Simulation summary

crystal	case	theory	remark	segregation energy relative to a substitutional site in bulk Rh (negative = favorable segregation) [eV]
Mo in the symmetric tilt Σ3(111)/[1-10] GB of fcc Rh	solute on the Rh site 2.2 Å away from the interface plane, boundary area of 0.75 nm² per solute atom	DFT-r2SCAN	this method missed its lab check	-0.06
interfacial F in the Rh(111)/Si3N4(0001) coincidence interface (beta polymorph of Si3N4)	solute in place of Rh, 0.2 Å away from the interface plane, areal density one solute per 1.56 nm², 25:3 cell matching, rotation angle 30°, Si3N4 in-plane strains of 2% and 2%	DFT-r2SCAN	not checked against measurements; an idealized interface, with no sites tried inside the Si3N4	-3.27
Ni at the coincidence interface between Rh(111) and bcc Ta(110)	replacing the most compressed Rh, coverage one solute atom per 0.75 nm², 6:5 matching of surface cells, rotation 19.5°, Ta strain -0.4% and -2.4%	DFT-r2SCAN	not checked against measurements; an idealized interface, with no sites tried inside the Ta	-0.02
Al at the coincidence interface of Rh(111) with TiN(001)	substituting on the most open Rh site, one solute atom per 1.00 nm², matched at 16:11 surface cells, rotated by 4.3°, TiN strained by 2.4% and -0.8%	DFT-r2SCAN	not checked against measurements; an idealized interface, with no sites tried inside the TiN	-0.07